First-principles data

Q: What does transition-state theory on r2SCAN+rVV10 give for HfCl4 adsorbed on a full inhibitor layer of C6H6 (bound by C6H6 → C6H5* + ½ H2; 2.7 per nm²), less one molecule per cell, on bare (110) face of tungsten (1.48 nm² cell, gas at 10 Pa) (remark: not checked against measurements; with estimated vibrations)?
A: The log10 of the equilibrium fractional coverage by the intact molecule, ignoring reactions (250 °C) is 0.0.

Task: estimate the HSE06 result for an O vacancy near an interface of the Hf0.5Zr0.5O2/SiO2/Si(001) stack (4.6 Å into the amorphous Hf0.5Zr0.5O2 from interface 2, the first interface of SiO2 with Hf0.5Zr0.5O2, total charge +1, reaction: H in the O vacancy → the vacancy + H on a nearby anion) (remark: one path at one site in one model; an end point may not be fully relaxed; more than one step, with one saddle converged; the path dips below its start; the reactants have a lower arrangement; not checked against measurements).
Answer: forward barrier 1.50 eV

Q: What does rev-vdW-DF2 with HSE06 band edges give for a sulfur dopant on an oxygen site (SO) in cubic dysprosium oxide (No. 206) (with the pure elements as reservoirs) (remark: the guest's 4f shell is frozen; not checked against measurements)?
A: The formation energy with Fermi level in mid gap is 4.04 eV and the most stable charge with Fermi level in mid gap is 0.00 e.

Q: What does r2SCAN with HSE06 band edges give for a lead dopant on a zirconium site (PbZr) in tetragonal zirconia (No. 137)?
A: The zero phonon line (electron capture at charge -1) is 2.90 eV, the relaxation energy (electron capture at charge -1) is 0.97 eV, the mean phonon energy (electron capture at charge -1) is 62 meV, the lower bound on the Huang Rhys factor (electron capture at charge -1) is 15.7, the classical barrier to nonradiative capture (electron capture at charge -1) is 0.96 eV and the emission width at 300 K (electron capture at charge -1) is 0.63 eV.

Task: estimate the transition-state theory on HSE06-D3(BJ)//r2SCAN+rVV10 result for the reaction O-H* + HfCl4 → O-HfCl3* + HCl at a full inhibitor layer of 1,3-diisopropylimidazol-2-ylidene (bound by IiPr + H* → C9H17N2*; 0.7 per nm²) on a-SiO2 (4.1 OH/nm²) (1.45 nm² cell, gas at 10 Pa) (remark: not checked against measurements; one patch of a glass that a learned potential made; the slab has a lower form; with estimated vibrations).
Answer: log10 of the net rate per site in s⁻¹, ignoring competing reactions (150 °C) -1.4, log10 of the net rate per site in s⁻¹, ignoring competing reactions (250 °C) 1.4 and log10 of the net rate per site in s⁻¹, ignoring competing reactions (350 °C) 3.2

Task: estimate the PBEsol result for wurtzite Al0.67Sc0.33N with 8.33% B on the cation sublattice ((0001) film at 0% biaxial strain, one quasi-random Al28Sc16B4N48 cell) (remark: not checked against measurements).
Answer: lattice constant a 3.252 Å and lattice constant c 4.894 Å

Task: estimate the HSE06 result for a Si vacancy near the SiO2/Si(001) interface (model 3) (2.0 Å into the Si from interface 2, at a site bonded to 4 Si) (remark: one site in one model; one charge is only metastable; a nearby site is lower; a lower state of another sort isn't counted; this method missed its lab check).
Answer: vertical level above valence band of Si (charge +2 to +1) -0.12 eV, relaxation energy after the vertical transition (charge +2 to +1) 0.13 eV and mass-weighted displacement ΔQ between the charge states (+2/+1) 2.0 amu^½ Å

Task: estimate the HSE06 on r2SCAN+rVV10 geometries result for (Zn, Ti)-codoped AlN in the rocksalt structure (25% and 25% of cation sites, respectively) (stress-free, one quasi-random Al24Zn12Ti12N48 cell) (remark: not checked against measurements).
Answer: highest filled level relative to the wurtzite phase's (aligned at the anions) -0.06 eV and lowest empty level relative to the wurtzite phase's (aligned at the anions) -0.33 eV

Task: estimate the PBEsol ΔSCF on r2SCAN+rVV10 geometries result for an N atom (bonded to 2 C and Zr; accepting an H bond from O; one of 3 alike) of intact adsorbed Zr(NMe2)4 on a-InGaZnO4 (6.9 OH/nm²) (coverage 0.86 per nm²) (remark: not checked against measurements; one small patch, and a learned potential made the glass; the surface is metastable, as it has a lower form; at best metastable, as a reacted form is lower).
Answer: core-level N 1s binding-energy shift (relative to N bonded to 2 C and Zr in gaseous Zr(NMe2)4) -0.24 eV

Q: What does HSE06 give for interstitial potassium (K_i) in α-silicon nitride (No. 159) (remark: this charge state isn't settled)?
A: The distance from the K atom to its nearest neighbour, N (charge -1) is 2.45 Å.

Task: estimate the PBEsol ΔSCF on r2SCAN+rVV10 geometries result for a surface Hf atom (bonded to 6 O, and to S of the adsorbate; 1.8 Å below the adsorbate-free surface's top heavy atom) beside intact adsorbed H2S on hydroxylated monoclinic HfO2(-111) surface (2.3 terminal OH/nm², 2.3 bridging OH/nm²) (coverage 0.76 per nm²) (remark: its lab check passed, but had no case like this; its calibration, in a metal, may not carry over; less sure for a transition metal in a compound).
Answer: core-level Hf 4f7/2 binding energy (from the vacuum level of the adsorbate-free surface, calibrated to one measured line) 21.07 eV

Task: estimate the RPBE + a wind-force scattering model result for the vacancy-mediated jump of one Ag solute atom into an adjacent vacant Rh site in cubic rhodium (No. 225) (2.69 Å jump with fractional vector 0, 0.5, 0.5) (remark: the same calculation in r2SCAN missed its lab check; the calculated sign isn't robust; its sign is often wrong in transition metals).
Answer: electron-wind coefficient K, the wind's effective charge times the resistivity (negative if pushed along the electron flow) (current along the jump) 0.000 μΩ cm

Task: estimate the r2SCAN result for a Ge_2Si≡Ge• centre near the interface of SiO2 on relaxed Si0.25Ge0.75(001) (0.5 Å into the Si0.25Ge0.75 from interface 2, Fermi level at the VBM of Si0.25Ge0.75, against H2 molecules) (remark: one site in one model; not checked against measurements).
Answer: formation energy from the H-passivated site (charge +1) 1.69 eV, formation energy from the H-passivated site (charge 0) 0.97 eV and formation energy from the H-passivated site (charge -1) 0.76 eV

Task: estimate the PBE0-D3(BJ) on r2SCAN+rVV10 geometries result for one HF molecule in amorphous SiN:H network in which H makes up 20% of the atoms (Si44N62H26 cell) (at one cell's lowest site, centred 2.12 Å from the nearest atom of the undisturbed glass, closest contact H to N 1.61 Å) (remark: not checked against measurements; the glass is a bond-switching model; for the intact gas, which may also react with the glass).
Answer: solution energy (from the free gas, negative if bound) -0.69 eV

Q: What does r2SCAN+rVV10 with HSE06 band edges give for interstitial As in alpha-SnO (P4/nmm) (in the growth that favours it most, with chemical potentials relative to the elements of -0.2 eV for As) (remark: an unsure finite-size correction; a lower state may be missing; not checked against measurements)?
A: The formation energy with Fermi level at valence band top (charge +1) is 3.21 eV, the formation energy with Fermi level at valence band top (charge 0) is 3.01 eV, the formation energy with Fermi level at valence band top (charge -1) is 3.16 eV and the formation energy with Fermi level in mid gap is 3.01 eV.

Q: What does DD-PBE0 on HSE06 geometries give for substitutional copper (CuC) in cubic carbon (No. 227) (charge -2, spin 1/2, about Cs symmetry, nucleus: C with 4 C at 1.49 to 1.56 Å, 2.6 Å from the atom with the most spin, mean of 3 alike)?
A: The isotropic ¹³C hyperfine coupling a is -13.3 MHz, the axial ¹³C hyperfine coupling b (A∥ = a + 2b) is 0.67 MHz and the net spin on the atom (in its Voronoi cell) is -0.001 electrons.

Q: What does r2SCAN+rVV10 give for the reaction Ru(EtCp)2 → C14H17Ru* + H* (by C-H scission; Ru(EtCp)2 = bis(ethylcyclopentadienyl)ruthenium) at a full inhibitor layer of aniline (bound by aniline → C6H6N* + ½ H2; 2.6 per nm²) on bare (110) face of molybdenum (1.54 nm² cell) (remark: an unconfirmed saddle)?
A: The reacting C-H distance at the transition state is 1.94 Å, the reacting H-Mo distance at the transition state is 3.39 Å and the reacting C-Mo distance at the transition state is 3.89 Å.

Task: estimate the DD-PBE0 on HSE06 geometries result for a defect pair of a carbon dopant on a nitrogen site and interstitial hydrogen (C_N–H_i) in 2H-aluminum nitride (charge +1, spin 1/2, about Cs symmetry, nucleus: Al with 3 N at 1.87 to 1.88 Å and 1 C at 2.00 Å, 2.0 Å from the atom with the most spin).
Answer: quadrupole coupling eQVzz/h of ²⁷Al 7.57 MHz and net spin on the atom (in its Voronoi cell) -0.003 electrons

Task: estimate the HSE06 at r2SCAN's lattice result for a defect pair of a carbon dopant on an oxygen site and a germanium dopant on a gallium site (CO–GeGa) in beta-gallium oxide (charge -1, at a 4-fold site of O and a 4-fold site of Ga, Cs symmetry, local vibrational mode: the only one, mainly a stretch of Ge-C) (remark: its lab check passed, but had no case like this).
Answer: harmonic wavenumber 955 cm-1

Task: estimate the r2SCAN result for La- and Ta-codoped o-HfO2 (Pca2₁), La at 3.12% and Ta at 3.12% of the cation sublattice (stress-free, one quasi-random Hf30LaTaO64 cell) (remark: not checked against measurements).
Answer: mean optical permittivity 4.73

Q: What does r2SCAN+rVV10 give for the reaction La-O + H2O → La-OH + H-O of one molecule with one La-O bond in La2Si2O7 glass (at one 2.75 Å bond picked for a low transition state, with the attacked La bonded to 8 O, and the leaving O to 1 Si and 2 La at angles of 92° and 98° to the bond, with the molecule beside it, before it reacts) (remark: a learned potential made the glass; other bonds change too)?
A: The Bader charge of the attacked La is 2.21 e, the Bader charge of the leaving O is -1.55 e, the Bader charge of the molecule's O is -1.34 e and the Bader charge of the transferred H is 0.64 e.

Task: estimate the r2SCAN+rVV10 result for cerium-doped tetragonal-phase HfO2 (P42/nmc), doping level 6.25% of cation sites (clamped to the polar phase's (111) plane at 0% biaxial strain, in its own lowest orientation, one quasi-random Hf30Ce2O64 cell) (remark: this method missed its lab check).
Answer: energy relative to the polar Pca21 film 67.9 meV per formula unit

Q: What does r2SCAN give for an O atom (bonded to 1 In and 3 Zn; 3.20 Å from the defect) at an O vacancy (charge +2; the missing O was bonded to 1 In, 1 Ga and 1 Zn; nearest metals Zn at 2.4 Å, Ga at 2.7 Å, In at 2.8 Å, Zn at 3.2 Å and Zn at 3.3 Å) in amorphous In-Ga-Zn oxide (In:Ga:Zn = 5:1:6) (remark: such values missed their lab check; a learned potential made the glass; the sign means little, as η is near 1)?
A: The quadrupole coupling C_Q of ¹⁷O is 1.93 MHz and the field-gradient asymmetry η is 0.95.

Task: estimate the r2SCAN+rVV10 result for TiCp(NMe2)3 adsorbed on hydroxylated α-Al2O3(0001), with 15.3 bridging OH per nm² (coverage 0.73 per nm², intact).
Answer: net Bader charge on the adsorbate 0.02 e and vacuum level shift on adsorption -0.01 eV

Task: estimate the transition-state theory on r2SCAN+rVV10 result for the reaction Hf(OiPr)4 → C12H27HfO4* + H* (by C-H scission; Hf(OiPr)4 = tetraisopropoxohafnium) at a full inhibitor layer of aniline (bound by aniline → C6H6N* + ½ H2; 1.9 per nm²), less one molecule per cell, on bare (0001) face of ruthenium (1.57 nm² cell, gas at 10 Pa) (remark: not checked against measurements; with estimated vibrations).
Answer: Arrhenius activation energy of the reaction from the adsorbed state (250 °C) 0.90 eV, log10 of the prefactor of the reaction from the adsorbed state in s⁻¹ (250 °C) 13.1, log10 of the rate constant of the reaction from the adsorbed state in s⁻¹ (250 °C) 4.4, log10 of the reverse rate constant in s⁻¹ (250 °C) 6.4 and log10 of the reaction probability per collision (250 °C) 0.0

Q: What does harmonic transition-state theory on r2SCAN+rVV10//rev-vdW-DF2 give for the loss of one H atom from adsorbed CH3CH(CH3)N to the Cu(111) surface, leaving CH3C(CH3)N* and H* (remark: the same calculation in rev-vdW-DF2 missed its lab check on barriers)?
A: The log10 of the forward rate constant in s⁻¹ (200 °C) is 5.4, the log10 of the forward rate constant in s⁻¹ (300 °C) is 6.8, the log10 of the forward rate constant in s⁻¹ (400 °C) is 7.8 and the log10 of the backward rate constant in s⁻¹ (300 °C, per site at unit coverages) is 3.0.

Q: What does transition-state theory on RPBE give for an isolated Ru adatom on Co(0001) with 25% Bi in the top layer (remark: not checked against measurements; the adatom is metastable, as it's lower once it enters or rearranges the surface; the added element's arrangement is assumed)?
A: The rate per path of hopping in the easiest direction (25 °C) is 1100 s⁻¹, the rate per path of hopping in the easiest direction (100 °C) is 81000 s⁻¹, the rate per path of hopping in the easiest direction (250 °C) is 1.1e+07 s⁻¹ and the rate per path of hopping in the easiest direction (400 °C) is 1.6e+08 s⁻¹.

Task: estimate the PBE0-D3(BJ) result for gaseous [ZnMeCl]2.
Answer: Zn-C distance (centre to ligand) 1.931 Å, shortest Zn-Cl distance (centre to ligand) 2.314 Å, longest Zn-Cl distance (centre to ligand) 2.319 Å, intrinsic atomic orbital charge on the central Zn 1.26 e, Bader charge on the central Zn 0.97 e and distance between the two central atoms 3.231 Å

Q: What does r2SCAN give for a Ga atom (bonded to 4 O; 3.39 Å from the defect) at an O vacancy holding one H (charge +1; as H on metal; the missing O was bonded to 3 Ga; nearest metals Ga at 1.9 Å, Ga at 2.3 Å, Ga at 2.3 Å, Zn at 2.5 Å and Ga at 3.4 Å) in amorphous mixed oxide of indium, gallium and zinc in the atomic proportions 1:2:1 (remark: such values missed their lab check; a learned potential made the glass)?
A: The quadrupole coupling C_Q of ⁷¹Ga is 9.8 MHz and the field-gradient asymmetry η is 0.61.

Q: What does r2SCAN+rVV10 give for the reaction Zr(OCH3)* + F* + CH3OH(g) → Zr(OCH3)2* + HF(g) at a top Zr atom (originally bonded to already come out onto the surface, 6.4 Å from its site, and has 6 F) on fluorinated (-111)-oriented slab of monoclinic ZrO2 with 18.0 × 10¹⁴ fluorine atoms per cm² (in a rebuilt form of the surface, 1.33 nm² cell) (remark: not checked against measurements; includes a rearrangement of the surface; the surface has many rebuilt forms, and lower ones may exist; the surface is metastable, as it has a lower form)?
A: The reaction energy of the ligand's uptake is -0.02 eV.

Q: What does r2SCAN + dilute-defect thermodynamics give for orthorhombic zirconium disilicide (No. 63) (0.2 at.% excess Si) (remark: this method missed its lab check on diffusion in compounds)?
A: The effective activation energy at 300 °C of diffusion by the Si vacancy, formation plus migration (along a) is 3.02 eV and the effective activation energy at 300 °C of diffusion by the Si interstitial, formation plus migration (along a) is 3.19 eV.

Task: estimate the rev-vdW-DF2//r2SCAN+rVV10 result for the etch reaction ZrF4(s) + 4 HCOOH(g) → Zr(HCOO)4(g) + 4 HF(g) of bulk solid phase of ZrF4 (C2/c) (remark: only r2SCAN+rVV10 has a lab check's verdict).
Answer: overall reaction energy per atom removed 2.93 eV